{"compound": "Ga4N3P", "space_group": "R3m", "system": "at 2 GPa", "method": "r2SCAN", "electronic density of states near the Fermi level (within about 0.2 eV) [states/eV per atom]": 0.049}
{"compound": "Pt2CuAgGa4", "space_group": "Pm, monoclinic", "method": "r2SCAN", "electronic density of states near the Fermi level (within about 0.2 eV) [states/eV per atom]": 0.264}
{"compound": "D022 NbAl3", "space_group": "I4/mmm", "system": "+2.25% shear strain between [100] and [001]", "method": "MGGAC", "electronic density of states near the Fermi level (within about 0.2 eV) [states/eV per atom]": 0.148}
{"compound": "ZrTiSe2Te2", "space_group": "P-3m1, trigonal", "method": "LDA+SOC", "electronic density of states near the Fermi level (within about 0.2 eV) [states/eV per atom]": 0.539}
{"compound": "rock salt mercury selenide", "space_group": "Fm-3m, cubic", "system": "rock-salt (B1) input geometry", "method": "r2SCAN", "electronic density of states near the Fermi level (within about 0.2 eV) [states/eV per atom]": 0.506, "mean carrier speed at the Fermi energy [10⁵ m/s]": 6.010}
{"compound": "Hf4AgIn3", "space_group": "I4/mmm", "method": "LDA", "electronic density of states near the Fermi level (within about 0.2 eV) [states/eV per atom]": 0.784}
{"compound": "RbTaH6", "space_group": "Pmmm, orthorhombic", "system": "at 2.5 gigapascals", "method": "r2SCAN+D3(BJ)-ATM", "electronic density of states near the Fermi level (within about 0.2 eV) [states/eV per atom]": 0.233}
{"compound": "RhGa2", "space_group": "Fm-3m, cubic", "system": "in the RhSn2 lattice", "method": "r2SCAN", "electronic density of states near the Fermi level (within about 0.2 eV) [states/eV per atom]": 0.632, "mean carrier speed at the Fermi energy [10⁵ m/s]": 6.781, "isotropic shear modulus μ (Hill approximation) [GPa]": 17.04, "E_VRH [GPa]": 39.43, "second-order elastic constant C11 [GPa]": 37.14, "second-order elastic constant C12 [GPa]": 10.16}
{"compound": "I", "space_group": "I4/mmm", "method": "r2SCAN+rVV10", "electronic density of states near the Fermi level (within about 0.2 eV) [states/eV per atom]": 0.449}
{"compound": "Mn6Bi2P", "space_group": "P-62m, hexagonal", "method": "SCAN+rVV10", "electronic density of states near the Fermi level (within about 0.2 eV) [states/eV per atom]": 0.345, "spin polarization ratio near the Fermi energy [%]": 57.78, "largest local spin magnetic moment μ_spin [μB]": 3.770}
{"compound": "CaIr2Al7", "space_group": "I4/mmm, tetragonal", "method": "rev-vdW-DF2", "electronic density of states near the Fermi level (within about 0.2 eV) [states/eV per atom]": 0.496}
{"compound": "NiVSb2", "space_group": "P63/mmc", "method": "LDA+SOC", "electronic density of states near the Fermi level (within about 0.2 eV) [states/eV per atom]": 0.736}
{"compound": "Y2RePt3Si4", "space_group": "P-4m2, tetragonal", "system": "(001) plane strained biaxially by +4.5%, remaining dimensions unchanged", "method": "HISS", "electronic density of states near the Fermi level (within about 0.2 eV) [states/eV per atom]": 0.282, "energy relative to the unstrained structure [meV/atom]": 79.76, "⟨σ∥⟩ (tension positive) [GPa]": 15.19}
{"compound": "Fe5Al3", "space_group": "Cmmm, orthorhombic", "system": "+1.5% [001] uniaxial strain", "method": "HSE06", "remark": "doubtful: the cells may be in different spin or electronic states, so their differences needn't come from the stated change", "electronic density of states near the Fermi level (within about 0.2 eV) [states/eV per atom]": 0.279, "spin polarization ratio near the Fermi energy [%]": -14.15, "largest local spin magnetic moment μ_spin [μB]": 2.933}
{"compound": "gallium arsenide (GaAs)", "space_group": "P6_3/mmc, hexagonal", "method": "optB88-vdW", "electronic density of states near the Fermi level (within about 0.2 eV) [states/eV per atom]": 0.441, "mean carrier speed at the Fermi energy [10⁵ m/s]": 8.280}
{"compound": "KRuO3", "space_group": "R-3, rhombohedral", "system": "(0001)-plane biaxial strain: +3%", "method": "r2SCAN", "remark": "doubtful: the average over energy may be far from the value at the Fermi level itself, and can even change the other way", "electronic density of states near the Fermi level (within about 0.2 eV) [states/eV per atom]": 0.531}